Computed values

[WC] Ti2HfSiO8 (space group Imm2): computed minimum direct band gap = 1.595 eV
[DFT-LDA] ordered Mg0.75Zn0.25O (space group Cm), (0 1 0) facet, 4.9-Å-thick slab: computed minimum direct band gap = 2.231 eV
[HISS] Al3B2As5 (space group I-4m2): computed minimum direct band gap = 1.604 eV
[HSE06 hybrid DFT] KGeTe3 (space group P-1): computed minimum direct band gap = 1.500 eV
[HSE06 hybrid DFT] SnHfGe2O8 (space group Imm2), (0 1 0) facet, 9.9-Å-thick slab: computed minimum direct band gap = 3.506 eV
[HSE06+D3] ZrSe2Br2 (space group P-1), 2D sheet, 1L: computed minimum direct band gap = 2.371 eV
[GGA-PBEsol] SrCuBi (space group R3m), (11-20) surface, 6.9 Å film (remark: doubtful: the gap is so narrow that the bands may be crossed or inverted): computed minimum direct band gap = 0.060 eV
[r2SCAN+rVV10] ZrRb2Cl2I4 (space group C2/m), (0 0 1) facet, 12.8-Å-thick slab: computed minimum direct band gap = 2.343 eV
[HSE06 hybrid DFT] Cd2MgS3 (space group P-3m1), (10-10) facet, 13.1-Å-thick slab: computed minimum direct band gap = 2.039 eV
[PBEsol+D3(BJ)] Bi2S2Se (space group R-3m), sheet, 2 layers: computed minimum direct band gap = 0.923 eV
[HISS+SOC] In2GaAsSb2 (space group I-4m2), (100) surface, 8.8 Å film: computed minimum direct band gap = 1.302 eV
[N12-SX] LiCNS (space group Pnma), (0 1 0) facet, 5.4-Å-thick slab (remark: doubtful: the cells may differ in a second way, such as a distortion that only some of them made, so their differences needn't come from the stated change): computed minimum direct band gap = 5.141 eV
[HSE06 hybrid DFT] AlGeO3 (space group P-31m), (10-10) surface, 12.6 Å film: computed minimum direct band gap = 4.658 eV
[r2SCAN meta-GGA] antifluorite Rb2O (space group Fm-3m): computed minimum direct band gap = 2.476 eV
[sX-LDA] Nb2Ca2O7 (space group C2/m), (1 1 0) facet, 10.9-Å-thick slab: computed minimum direct band gap = 5.420 eV
[r2SCAN meta-GGA] MgCd3S2Se2 (space group R3m), (11-20) surface, 8.4 Å film: computed minimum direct band gap = 2.206 eV